First-principles data

gallium nitride (GaN), arsenic-scandium pair (As_N–Sc_Ga), charge +2, spin 1, about Cs symmetry, nucleus: Ga with 4 N at 1.92 to 1.97 Å, 5.01 Å from the atom with the most spin, mean of 2 alike / HSE06 (remark: rough, as it's sensitive to the k-mesh; the isotropic part lacks core polarization) / gallium-69 contact hyperfine constant: -10.8 MHz / dipolar hyperfine coupling T(⁶⁹Ga) (A∥ = A_iso + 2T): 2.47 MHz